compound & space group & system & method & remark & electron affinity χ [eV] & measured \\
\hline
trigonal InSbSe3 & #156 & ultrathin sheet, 2-layer & N12-SX & doubtful & 4.11 & - \\
(110)-oriented β-Sr2GeN2 surface & - & 4.8 Å thick layer & GGA-PBEsol & - & 1.86 & - \\
PbAl2TiO6 & C2/c & (001) surface, 11.1 Å film & r2SCAN+rVV10 & - & 3.41 & - \\
trigonal barium metatantalate (BaTa2O6) & #162 & (11-20) slab, 8.0 Å thick layer & HSE & - & 3.04 & - \\
hexagonal ordered GaTe0.5S0.5 & #186 & ultrathin sheet, 4-layer & rSCAN & doubtful & 3.81 & - \\
orthorhombic bismuth cobaltate (BiCoO3) & #62 & (001) slab, 10.6 Å thick layer & r2SCAN+rVV10 & doubtful: the cell isn't fully relaxed & 4.13 & - \\
tetragonal silver zinc phosphate (AgZnPO4) & #82 & (100) slab, 12.8 Å thick layer & HSE & - & 4.23 & - \\
(010)-oriented monoclinic BaYCuSe3 surface & #11 & 8.2 Å thick layer & GGA-PBEsol & - & 3.12 & - \\
(110)-oriented monoclinic RbHgBr3 surface & #12 & 8.3 Å thick layer & WC & - & 4.07 & - \\
(010)-oriented orthorhombic Na3H2I surface & #71 & 9.4 Å thick layer & WC & - & 1.10 & - \\
HgZnTe2 & Pmn21 & (100) surface, 8.9 Å film & LDA & - & 4.30 & - \\
(001)-oriented pyroxene-type BiGaO3 surface & - & 19.8 Å thick layer & r2SCAN+SOC & - & 2.97 & - \\
(010)-oriented monoclinic Ba2ZnSn surface & #11 & 12.0 Å thick layer & HISS & - & 2.45 & - \\
(110)-oriented orthorhombic AgBiSF2 surface & #63 & 11.0 Å thick layer & WC & - & 3.35 & - \\
rhombohedral CoI3 & #148 & ultrathin sheet, thickness 1 layer & r²SCAN & - & 4.58 & - \\
monoclinic silver(I) tellurite (Ag2TeO3) & #14 & (001) slab, 3.6 Å thick layer & MS1 & - & 2.64 & - \\
(100)-oriented tetragonal SrZnAsF surface & #129 & 8.1 Å thick layer & LDA & - & 2.93 & - \\
Ge5Si & P21/m & (010) surface, 4.0 Å film, hydrogen-capped & r²SCAN & - & 2.76 & - \\
(11-20)-oriented hexagonal FrLuS2 surface & #194 & 6.0 Å thick layer & GGA-PBEsol & - & 2.04 & - \\
monoclinic tellurium disulfide (TeS2) & #5 & ultrathin sheet, 4-layer & rev-vdW-DF2 & - & 4.31 & - \\
(110)-oriented orthorhombic Ag2HgGeSe2Te2 surface & #42 & 15.3 Å thick layer & GAM & - & 4.32 & - \\
(110)-oriented chalcopyrite silver indium diselenide surface & #122 & 10.7 Å thick layer & SCAN & - & 4.61 & - \\
InAlBP3 & P3m1 & (11-20) surface, 5.6 Å film & HSE & - & 4.11 & - \\
FrAuI2Cl & I4/mmm & (100) surface, 12.2 Å film & GGA-PBEsol & - & 5.07 & - \\
HgTeCl & P-1 & sheet, 2 layers & HSE06+D3 & - & 4.12 & - \\
(100)-oriented tetragonal BaGaAlTe4 surface & #125 & 12.6 Å thick layer & HSE12 & - & 3.66 & - \\
Bi5SbSe3Te6 & - & neutral Te vacancy (V_Te) (site 5 of 6) in a sheet, periodic cell with 30 atoms & LDA & doubtful & 4.83 & - \\
(010)-oriented monoclinic InAl2As3 surface & #9 & 6.2 Å thick layer & HSE & - & 4.52 & - \\
monoclinic Sb6STe8 & #8 & ultrathin sheet, thickness 1 layer & rVV10 & doubtful & 4.71 & - \\
(110)-oriented orthorhombic SrScAgSSe2 surface & #63 & 7.7 Å thick layer & r²SCAN & - & 3.12 & - \\
orthorhombic copper indium disulfide (CuInS2) & #62 & (010) slab, 9.5 Å thick layer & BLYP & - & 4.36 & CuInS2 (chalcopyrite, I-42d): electron affinity 4.04 eV \\
tetragonal zinc diarsenide (ZnAs2) & #96 & (001) slab, 14.5 Å thick layer & PBEsol+U & - & 3.62 & - \\